{"formula": "tetragonal N5 Ta1 Ti4", "sg": "I4/m", "xc": "phonons alone in r2SCAN, at 300 K", "mean free path of conduction electrons at 300 K with the r2SCAN meta-GGA [nm]": 3.0}
{"formula": "hexagonal Ba1 Ga2 Te4 Y4", "sg": "P63/mmc", "xc": "DFT (r2SCAN)", "shear elastic modulus [GPa]": 34, "E [GPa]": 87}
{"formula": "LiYZnAs2", "sg": "P3m1", "xc": "DD-RSH-CAM with spin-orbit coupling", "theoretical excess of the smallest direct bandgap over the fundamental bandgap at the DD-RSH-CAM level [eV]": 0.81}
{"formula": "hexagonal In2 Te3", "sg": "P63mc", "xc": "optB86b-vdW", "magnetization M [μB per atom]": 0.00}
{"formula": "monoclinic Hf1 Mg1 N3 Zr1", "sg": "C2/m", "xc": "DFT (r2SCAN)", "bulk modulus B0 [GPa]": 225}
{"formula": "Sc3ZnAl7Ge", "sg": "Cmcm", "xc": "phonons alone in r2SCAN, at 300 K", "mean free path of conduction electrons at 300 K with the r2SCAN meta-GGA [nm]": 13.4}
{"formula": "monoclinic K1 O2 V1", "sg": "C2/m", "xc": "r2SCAN+U", "density ρ [g/cm^3]": 4.10, "decomposition energy ΔEd (compound minus competing phases) [meV per atom]": 34}
{"formula": "ZnPtTeO6", "sg": "P42nm", "xc": "hybrid DFT (HSE06)", "theoretical min. direct gap [eV]": 2.24, "density ρ [g/cm^3]": 8.20, "decomposition energy ΔEd (compound minus competing phases) [meV per atom]": 6}